Computed values

TiMoTe4 [Pmn21, #31], sheet, number of layers: 1 / LDA / DOS near E_F (about ±0.2 eV) 0.802 states/eV per atom
HfNi2Sb [P63/mmc, #194], (10-10) surface, 7.3 Å slab / PBE / DOS near E_F (about ±0.2 eV) 0.594 states/eV per atom
α-ZrSi, (100) surface, 6.9 Å slab / LDA / DOS near E_F (about ±0.2 eV) 0.577 states/eV per atom
PdNi3 [Pmmn, #59], (100) surface, 8.3 Å slab / PBEsol / DOS near E_F (about ±0.2 eV) 1.963 states/eV per atom / spin polarization ratio near the Fermi energy -80.71 % / highest spin magnetic moment among all atomic sites 0.740 μ_B
Na2CdPb [F-43m] / r2SCAN / DOS near E_F (about ±0.2 eV) 0.141 states/eV per atom
Ba2N [R-3m] / PBEsol / DOS near E_F (about ±0.2 eV) 0.665 states/eV per atom / avg. Fermi velocity v_F 2.784 10⁵ m/s
NbTiO4 [Cmmm, #65], (010) surface, 6.8 Å slab / PBE / DOS near E_F (about ±0.2 eV) 0.705 states/eV per atom
Sn [Fm-3m], (111) surface, 10.9 Å film / LDA / DOS near E_F (about ±0.2 eV) 0.532 states/eV per atom
PtNiS2 [R3m, #160] / PBE / DOS near E_F (about ±0.2 eV) 0.594 states/eV per atom / avg. Fermi velocity v_F 4.717 10⁵ m/s
SbGa2P2As [Imm2, #44], (100) surface, 7.8 Å slab / PBE (remark: doubtful) / DOS near E_F (about ±0.2 eV) 0.142 states/eV per atom
TaNb2CN2 [Imm2, #44], (010) surface, 4.4 Å slab / PBE / DOS near E_F (about ±0.2 eV) 0.359 states/eV per atom
B1 ZrC, (001) surface, 7.1 Å slab / r2SCAN / DOS near E_F (about ±0.2 eV) 0.150 states/eV per atom
orthorhombic PtSi [Pnma, #62] / PBEsol / DOS near E_F (about ±0.2 eV) 0.233 states/eV per atom
Fe2SeTe [P4mm] / LDA / DOS near E_F (about ±0.2 eV) 0.940 states/eV per atom / avg. Fermi velocity v_F 2.364 10⁵ m/s / spin polarization ratio near the Fermi energy -14.08 % / highest spin magnetic moment among all atomic sites 1.707 μ_B
BaPtSi3 [I4mm, #107] / RPBE / DOS near E_F (about ±0.2 eV) 0.331 states/eV per atom
L12 TaCo3 [Pm-3m], (111) surface, 4.1 Å film / PBE / DOS near E_F (about ±0.2 eV) 1.860 states/eV per atom